First-principles data

r2SCAN run on Al3B5N8 (space group No. 25), at 3 GPa (remark: doubtful) finished: hole mass (harmonic mean over directions) = 1.102 m_e
PBEsol run on alpha-quartz SiO2 (space group P3221), +3.6% biaxial strain in the (0001) plane (remark: doubtful) finished: hole mass (harmonic mean over directions) = 2.932 m_e
PBEsol run on ordered PbSe0.5S0.5 (space group No. 115) (remark: doubtful: the gap is so narrow that the bands may be inverted) finished: hole mass (harmonic mean over directions) = 0.557 m_e
LDA run on ordered Ga0.25Al0.75N (space group No. 8), -2.25% biaxial strain in the (001) plane, other dimensions held finished: hole mass (harmonic mean over directions) = 0.704 m_e, energy relative to the unstrained cell = 16.64 meV/atom, mean in-plane stress, positive in tension = -11.90 GPa
r2SCAN run on SnCdSTe (space group No. 156) finished: hole mass (harmonic mean over directions) = 0.384 m_e
PBEsol run on PbK2F4 (space group No. 139) finished: hole mass (harmonic mean over directions) = 0.552 m_e
r2SCAN run on GeSc2Te4 (space group Cmme) (remark: doubtful: the gap is so narrow that the bands may be inverted) finished: hole mass (harmonic mean over directions) = 0.335 m_e
PBEsol run on CaSnO3 (space group R-3), at 9 GPa (remark: doubtful) finished: hole mass (harmonic mean over directions) = 1.937 m_e
LDA run on TaInYKO6 (space group No. 99) (remark: doubtful) finished: hole mass (harmonic mean over directions) = 1.642 m_e
revTPSS run on HfSnO4 (space group No. 88) finished: hole mass (harmonic mean over directions) = 1.932 m_e
GLLB-SC run on MgGeO2 (space group No. 99), at 3 GPa finished: hole mass (harmonic mean over directions) = 1.205 m_e
PBEsol run on NbTaO5 (space group No. 6), -1.5% biaxial strain in the (001) plane (remark: doubtful) finished: hole mass (harmonic mean over directions) = 2.155 m_e
r2SCAN run on ordered Mg0.5Zn0.5O (space group No. 160), +2.4% biaxial strain in the (0001) plane (remark: doubtful) finished: hole mass (harmonic mean over directions) = 0.777 m_e
r2SCAN run on ordered In0.2Al0.8Sb (space group No. 160) finished: hole mass (harmonic mean over directions) = 0.200 m_e
LDA run on Ti2Si3C5 (space group No. 156) finished: hole mass (harmonic mean over directions) = 0.801 m_e
PBEsol run on CuAuCs2O2 (space group No. 12) finished: hole mass (harmonic mean over directions) = 0.542 m_e, shear modulus (Hill average) = 6.15 GPa, Young's modulus (Hill average) = 16.72 GPa, Poisson's ratio (Hill average) = 0.358, longitudinal speed of sound in a polycrystal = 2.223 km/s